Formula  Symmetry  System  Method  Result
CuAu-ordered Ga0.5Al0.5N  P-4m2  substitutional O on the N site, substituted fraction x = 1/16  revPBE  computed widest gap near the Fermi level 2.485 eV; computed gap between filled and empty levels 0.000 eV
copper manganese tin sulfide  Fmm2  -  r²SCAN+rVV10  volume 20 Å³ per atom
GaIn4As4Sb  R3m  -  PBEsol  formation energy -0.2 eV per atom
IrCuAl2  P4/mmm  Zn substituting for Al, 12.5% Zn  PBE  density of states within about 0.4 eV of the Fermi level 0.266 states/eV per atom
α-aluminum trifluoride  R-3c  substitutional Ni on the Al site, substituted fraction x = 1/8  LDA+U  net spin moment of the cell 3 μB; largest spin moment on one atom 2.351 μB
zinc-blende Si0.5Sn0.5  -  neutral Sn-site vacancy, supercell of 32 atoms  HSE06  computed widest gap near the Fermi level 0.240 eV; computed gap between filled and empty levels 0.000 eV
Hg3Cd3S3TeSe2  P31m  -  PBE  volume 29 Å³ per atom
TiHfSrBaO6  I-4  -  LDA+U  computed band gap 2.7 eV